| crystal | space group | case | functional | remark | result |
|---|---|---|---|---|---|
| Ni3Sn | Pmmn, no. 59 | DFT-r2SCAN optimised structure, a0 < c0 < b0 | LAK | - | Fermi velocity averaged over the Fermi surface 4.24 ×10⁵ m/s |
| germanium-doped Hf0.5Zr0.5O2, monoclinic P21/c polymorph, 6.25% cation-site doping | - | cell and ions relaxed to zero stress, single Hf15Zr15Ge2O64 SQS cell | HSE06 on r2SCAN+rVV10 geometries | not checked against measurements | calculated E_gap (counting any defect levels) 5.23 eV |
| a free-standing (001) film of 6 cation layers cut from β (C2/m) Ga2O3 | - | indexed on a 12.2 × 3.0 × 5.8 Å cell, 2×1 cell, with 1 × (O added as a peroxide) on each face per 37 Å² cell | r2SCAN+rVV10 | not checked against measurements; rough | E(triplet) − E(singlet) 3.1 eV |
| RhSi | Pnma | B on Si's site | LAK + defect scattering theory | not checked against measurements; only the initial slope, as a whole at.% may add far less | Δρ0,avg/c in the dilute limit 41.2 μΩ cm per at.% |
| polar orthorhombic (Pca21) ZrO2 with Al on 3.12% of the cation sites, Sc on 3.12% of the cation sites and compensating vacancies on 1.56% of the O sites | - | stress-free, one quasi-random Zr30AlScO63 cell | r2SCAN+rVV10 | - | mean static dielectric constant at fixed strain 26.2; long-axis (a) static dielectric constant, strain-clamped 21.9; static dielectric tensor component ε22 at constant strain 26.4; static dielectric constant along the polar c axis at fixed strain 30.3 |
| the reaction CCHCHCHC* → CHCHCHC* + C* on Ru(10-11) | - | - | harmonic transition-state theory on optB88-vdW//rev-vdW-DF2 | the same calculation in rev-vdW-DF2 missed its lab check on barriers | log10 of the forward rate constant in s⁻¹ at 200 °C -0.6; log10 of the forward rate constant in s⁻¹ at 300 °C 1.8; log10 of the forward rate constant in s⁻¹ at 400 °C 3.5; 300 °C reverse rate constant per site at unit coverages, log10(k/s⁻¹) -1.9 |
| gas-phase reaction WOF4(SMe2) → WOF4 + Me2S | - | - | a collision-limit estimate on r2SCAN-D4//PBE0-D3(BJ) | not checked against measurements | upper-bound log10 k(p→∞) at 200 °C, with k in s⁻¹ 9.3; upper-bound log10 k(p→∞) at 300 °C, with k in s⁻¹ 10.8; upper-bound log10 k(p→∞) at 400 °C, with k in s⁻¹ 11.8 |
| transition state of the gas-phase reaction Hf(N(CH3)2)3Cp + Si(NH2)4 → Hf(NHSi(NH2)3)(N(CH3)2)2Cp + HN(CH3)2 | - | singlet path; second reactant: a molecular model of an amino group; surface modeled: silicon nitride | ωB97X-D3(BJ) | another of the model's groups binds in the highest saddle, which may lie too low | absolute frequency of the imaginary mode 1084 cm^-1; Hf–N distance for the extra bond between the two reactants 2.42 Å; Mayer bond order of the additional Hf–N bond between the two reactants 0.50; Hf–Si distance for the extra bond between the two reactants 3.11 Å; Mayer bond order of the additional Hf–Si bond between the two reactants 0.15; Hf–H distance for the extra bond between the two reactants 2.33 Å |
| an isolated pair of neutral Sb and Ta atoms | - | lowest electronic state found, spin-unrestricted | scalar-relativistic PBE0 | unlike r2SCAN's | number of excess majority-spin electrons at a distance of 1.1 Å 0.00; number of excess majority-spin electrons at a distance of 2 Å 0.00 |
| reaction C5H6* → C5H5* + H* on the Al-terminated Al3Ti(110) surface | - | - | rev-vdW-DF2 | - | length of the breaking C-H bond in the transition state 1.45 Å; ν‡ (magnitude of the imaginary frequency, fixed slab) 1105 cm^-1; Bader charge on the adsorbate in the transition state (net) -0.58 e; ZPE correction to the forward barrier -0.19 eV |
| interstitial Na in amorphous SiBCN containing 8% H | - | EF − E_VBM = Eg/2 | DD-PBE0 on r2SCAN geometries | not checked against measurements; the glass is a bond-switching model; the guest binds to a flaw of the glass in some cells | most stable charge state 1 e |
| non-crystalline In-Ga oxide of metal composition In:Ga = 1:2 | - | O atom (neighbours Ga at 1.84 Å (which has 4 O), Ga at 1.86 Å (5 O), In at 2.40 Å (6 O); 2.36 Å from the defect) at interstitial H (charge -1; as H on metal; nearest metals Ga at 1.5 Å, Ga at 2.2 Å, Ga at 2.8 Å, Ga at 3.1 Å and Ga at 3.7 Å) | r²SCAN | such values missed their lab check; a learned potential made the glass; usually not the lowest form at this charge; includes a lasting rearrangement of the glass | electric quadrupole coupling constant C_Q of the O-17 nucleus -5.82 MHz; EFG asymmetry parameter η 0.40 |
| gas-phase reaction SeH2 + NH3 → SeH(NH2) + H2 | - | - | ωB97M(2)//PBE0-D3(BJ) | not checked against measurements; the barrier from the reactants' complex may be much higher | Δ‡H (one step, 298 K, from separated reactants) 309.9 kJ/mol |
| C at the [1-10]-tilt Σ3 (112) coherent twin boundary in body-centered cubic Mo | - | GB solute coverage = 1.37 atoms nm⁻² | RPBE | the same calculation in r2SCAN missed its lab check | lowest segregation energy E_seg,min with respect to the most stable solute site in bulk Mo (negative if bound) -1.23 eV |
| HfO2 (polar orthorhombic Pca2₁) doped with In on 18.8% of the cation sublattice and charge-balanced by vacancies on 4.69% of O sites | - | cell and ions relaxed to zero stress, single Hf26In6O61 SQS cell | HSE | the polar phase is strongly distorted | mean static dielectric constant at fixed strain 23.0; long-axis (a) static dielectric constant, strain-clamped 20.1; static dielectric tensor component ε22 at constant strain 22.9; static dielectric constant along the polar c axis at fixed strain 26.1 |
| amorphous form of InGaZnO4 | - | In atom (bonded to 5 O at 2.05 to 2.42 Å), pristine, quenched model 6 | r2SCAN with semicore states | such values missed their lab check, which had only other elements; a learned potential made the glass | ¹¹⁵In quadrupolar coupling constant C_Q 237 MHz |